Computed values

ordered Cs0.25K0.75 (P6_3/mmc) was studied in DFT-r2SCAN, where its density ρ equals 1.18 g cm⁻³, its energy above the convex hull of competing phases equals 9 meV/atom, its cohesive energy per atom equals 0.80 eV/atom and its total density of states (TDOS) at E_F equals 0.74 per eV per atom.

NaKTe (Pnma) was studied in r2SCAN+rVV10, where its density ρ equals 3.16 g cm⁻³, its energy above the convex hull of competing phases equals -53 meV/atom and its cohesive energy per atom equals 2.73 eV/atom.

AlSiTe (R-3m) was studied in r2SCAN+D4, where its E_f equals -0.30 eV/atom.

Sc10RuSn5N (Cm) was studied in DFT-r2SCAN, where its E_f equals -0.84 eV/atom.

AlMg2NaB4 (P6_3/mmc) was studied in DFT-r2SCAN, where its average volume per atom equals 12.6 Å³/atom.

Zn2Mg4As2Te3(101) (I-4m2) was studied in r2SCAN+rVV10, where its E_surf equals 0.50 J/m2.

Fe8Sb2O15 (R32) was studied in r2SCAN+U, where its computed VBM–CBM gap equals 2.33 eV.

Within DFT-r2SCAN, InZr2N3 (R-3m) is found to have an average volume per atom of 14.5 Å³/atom.

Within r2SCAN, against HSE06's band edges, a N substitutional on O in Pt2La2O7 (Fd-3m) is found to have a donor ionization energy ΔE_D from the conduction band edge of 1.84 eV, an acceptor ionisation energy (E_A − E_V) of 2.02 eV, a deepest defect level measured from the nearest band edge of 0.66 eV, an acceptor-related emission peak energy of 1.64 eV and a classical capture barrier of 1.76 eV.

Within r2SCAN+rVV10, scheelite YLiF4 is found to have an E_f of -4.09 eV/atom.

Within DFT-r2SCAN, Bi3Sn6Cu7 (R-3m) is found to have a bulk elastic modulus of 79 GPa.

Ir2SiS3 (Pc) was studied in r2SCAN+rVV10, where its density ρ equals 9.18 g cm⁻³, its energy above the convex hull of competing phases equals -8 meV/atom and its cohesive energy per atom equals 5.51 eV/atom.